DFT results

CH2N surface species on NiSi(010) with Ni and Si in the outermost layer (axis lengths b < a < c) by rev-vdW-DF2 -> net adsorbate charge (Bader partitioning of the electron density) -1.63 e, work function change upon adsorption at one adsorbate per 1.16 nm² -0.19 eV, highest harmonic wavenumber of the adsorbate 2971 cm⁻¹